Simulation summary

PET-OMAD-S (machine-learned potential) predicts that platinum digermanide (space group Fm-3m, #225) has a shear modulus (VRH average) of 10.15 GPa, a Hill-averaged Young's modulus of 29.65 GPa, an elastic stiffness constant C<sub>11</sub> of 141.6 GPa, an elastic stiffness constant C<sub>12</sub> of 117.8 GPa, an elastic stiffness constant C<sub>44</sub> of 9.11 GPa and a largest normal-mode wavenumber at the simulation cell's Brillouin-zone center of 169.7 cm⁻¹.
r²SCAN predicts that Ti2In (space group Cmcm) has a crystallographic density D<sub>x</sub> of 6.324 g/cm³, an average nearest-neighbor distance of 2.879 Å, a unit-cell parameter a of 3.918 Å, a unit-cell parameter b of 13.38 Å, a cell parameter along the c axis of 4.218 Å and a mean bond length at the In site for 10-fold coordination of 2.948 Å.
PET-MAD-S 1.6 (machine-learned potential) predicts that a free-standing 2D crystal of ZrSeHI (remark: doubtful: it includes the strain energy of another functional's geometry) has an E<sub>f</sub> of -1.15 eV per atom.
HSE06@PBE gives a free-standing 2D crystal of cadmium dibromide (bilayer, parallel stacking, Br above subsurface Br) a calculated E<sub>g</sub>^dir of 4.177 eV.
r²SCAN predicts that TiCr<sub>2</sub>Te<sub>4</sub> (space group C2/m, #12) has a mean bond length at the Te site for 4-fold coordination of 2.796 Å.
HSE06 gives Cu<sub>2</sub>CaO<sub>3</sub> (space group Pmmn, #59) a cell volume per atom of 12.3 Å³ per atom.
SG4 gives In<sub>3</sub>Ni<sub>2</sub> (space group P-3m1, #164) an electronic density of states near the Fermi level (within about 0.4 eV) of 0.346 states/eV per atom.
MACE-MPA-0 (machine-learned potential) predicts that ZrHfTeSe (space group Pm, #6) (superlattice with 1/1 periodicity) has an E<sub>f</sub> of -0.92 eV per atom.
r2SCAN+D3(BJ) predicts that ZrTiSSe<sub>3</sub> (space group Pm, #6) has a strong optical absorption onset E<sub>onset</sub> at 10 μm⁻¹ of 1.080 eV, an optical reflectance for 589 nm light of 44.39 %, a real refractive index (589 nm) of 2.743, a k (589 nm) of 2.392, a real refractive index (193 nm) of 1.547 and a k (193 nm) of 1.828.
SG4 predicts that MgAs2 (space group I4122) (remark: doubtful) has an average high-frequency dielectric constant of 12.47 and a long-wavelength refractive index n<sub>∞</sub> averaged over polarisation directions of 3.531.
MS-B86bl gives CrTi2HfC2N2 (space group Cm) (4 + 4 superlattice) an electronic density of states near the Fermi level (within about 0.4 eV) of 0.242 states/eV per atom, a spin polarisation of the electronic states near the Fermi level of -9.97 % and a max. atomic spin moment m<sub>s</sub> of 2.297 μB.
HSE06 gives GaYSi<sub>2</sub> (space group P4/mmm, #123) a calculated energy band gap of 0.00 eV.